With r²SCAN, we obtain for Mg2GaSbN4 (#31) a closest Ga–N contact distance of 1.95 Å, a closest Sb–N contact distance of 1.98 Å and a closest Mg–N contact distance of 2.06 Å.
Calculations on ZrNbP (Pnma) with r²SCAN yield a closest Nb–P contact distance of 2.55 Å and a closest Zr–P contact distance of 2.72 Å.
With r2SCAN+rVV10, we obtain for Ba8Sb4H2O (#139) a closest Ba–O contact distance of 2.59 Å, a closest Ba–H contact distance of 2.63 Å, a closest Sb–H contact distance of 3.45 Å and a closest Ba–Sb contact distance of 3.49 Å.
Calculations on copper(II) fluorosulfate (#2) with r2SCAN+rVV10 yield a closest S–O contact distance of 1.43 Å, a closest S–F contact distance of 1.56 Å and a closest Cu–O contact distance of 1.96 Å.
With r²SCAN, we obtain for sodium yttrium borohydride (#63) a closest B–H contact distance of 1.20 Å, a closest Na–H contact distance of 2.27 Å and a closest Y–H contact distance of 2.29 Å.
Calculations on ordered BaHf0.75Ti0.25O3 (#38) with r²SCAN yield a closest Ti–O contact distance of 1.84 Å, a closest Hf–O contact distance of 2.08 Å and a closest Ba–O contact distance of 2.83 Å.
Calculations on FePdSbO6 (#163) with r2SCAN+U yield a closest Sb–O contact distance of 1.99 Å, a closest Pd–O contact distance of 2.00 Å and a closest Fe–O contact distance of 2.06 Å.
Calculations on Sr2Pb2GdCu3O8 (#123) with r²SCAN yield a closest Cu–O contact distance of 1.84 Å, a closest Pb–O contact distance of 2.15 Å, a closest Gd–O contact distance of 2.42 Å and a closest Sr–O contact distance of 2.57 Å.
Calculations on double perovskite LiNd2IrO6 with r²SCAN yield a closest Ir–O contact distance of 1.93 Å, a closest Li–O contact distance of 2.04 Å and a closest Nd–O contact distance of 2.36 Å.
With r²SCAN, we obtain for CdSiN2 (#33) a closest Si–N contact distance of 1.74 Å and a closest Cd–N contact distance of 2.26 Å.
Calculations on Cu3NbSe3S (R3m) with r²SCAN yield a closest Cu–S contact distance of 2.32 Å, a closest Nb–S contact distance of 2.32 Å and a closest Nb–Se contact distance of 2.44 Å.
With r2SCAN+rVV10, we obtain for strontium nitride iodide (#166) a closest Sr–N contact distance of 2.65 Å and a closest Sr–I contact distance of 3.43 Å.
With r²SCAN, we obtain for BaPrMn2O5 (P4/mmm) a closest Mn–O contact distance of 1.99 Å, a closest Pr–O contact distance of 2.51 Å and a closest Ba–O contact distance of 2.81 Å.
Calculations on MgIrO4 (#14) with r²SCAN yield a closest Ir–O contact distance of 1.87 Å and a closest Mg–O contact distance of 2.03 Å.
With r²SCAN, we obtain for Mg2GaPN4 (#31) a closest P–N contact distance of 1.64 Å, a closest Ga–N contact distance of 1.91 Å and a closest Mg–N contact distance of 2.02 Å.
With r²SCAN, we obtain for CoNiSi4 (#123) a closest Co–Si contact distance of 2.30 Å and a closest Ni–Si contact distance of 2.32 Å.